[r²SCAN+rVV10] SrCaI4 (P2/m): calculated lowest direct bandgap = 3.91 eV, calculated band gap including spin-orbit coupling = 3.62 eV
[HSE06] CaSbO2I (P2_1/m): calculated lowest direct bandgap = 4.27 eV, calculated band gap including spin-orbit coupling = 3.43 eV, calculated lowest direct energy gap with spin–orbit effects = 4.12 eV
[HSE06] RbGe2VCl8 (P-1): calculated lowest direct bandgap = 2.44 eV
[HSE06] SrCaAsCl (R3m): calculated lowest direct bandgap = 2.11 eV, calculated band gap including spin-orbit coupling = 1.98 eV